First-principles data

Hf4TiN5 [R-3m], neutral N vacancy (site 2 of 3), 30-atom cell / PBE / mean outward shift of the defect site's first shell of neighbours 0.035 Å / largest shift of a host atom 0.051 Å
4H-gallium selenide, 2D form, 2-layer / LDA / hole mass (harmonic mean over directions) 1.978 m_e